* dinickel germanide (#194), substitutional Zr on the Ni site (14-fold site), 1 of 24 replaced: mBEEF density of states within about 0.4 eV of the Fermi energy 0.549 states/eV per atom
* SrPt3Si2 (#194), substitutional Co on the Pt site (7-fold site), 1 of 18 replaced: r2SCAN ΔE_sub 1.42 eV
* LaGa3 (C2/m): PBEsol density of states within about 0.4 eV of the Fermi energy 0.286 states/eV per atom
* Ba2LuWO6(110) surface (#225), 8.8 Å thin film: HSE06 WF 3.32 eV
* SbVO4(001) surface (#14), 7.7 Å thin film: WC (remark: not the ground state) magnetic moment per atom 0.11 μB/atom
* lanthanum niobate(010) surface (#36), 14.6 Å thin film: PBEsol surface energy γ 0.70 J m-2
* La2Rh3CuGa4 (#115): HSE06 ΔH_f -0.82 eV atom⁻¹
* Ag8Al3 (#12), neutral Ag vacancy (site 2 of 4), Al-rich environment, 33 atoms per supercell: LDA (remark: doubtful: it includes the strain energy of another functional's geometry) formation energy E_f 0.94 eV